With LDA, we obtain for GaZnInO$_{4}$ (gallium zinc indium oxide) in R3m (remark: doubtful) a hole mass (harmonic mean over directions) of 1.073 m_e. With PBEsol, we obtain for an isolated sheet of BiSb$_{5}$Se$_{3}$Te$_{6}$ (+1.5% uniaxial strain along a shortest lattice vector, other dimensions held) a hole mass (harmonic mean over directions) of 0.407 m_e, an energy relative to the unstrained cell of 1.392 meV/atom and a uniaxial stress, positive in tension of 0.985 N/m.